Pd(AsF6)2 in P-1 by r²SCAN+rVV10 -> mean Bader charge (Pd) 1.27 e, mean Bader charge (As) 3.23 e, mean Bader charge (F) -0.65 e
Cs3PaS8 in I-42m by r²SCAN+rVV10 -> mean Bader charge (Cs) 0.83 e, mean Bader charge (Pa) 2.29 e, mean Bader charge (S) -0.60 e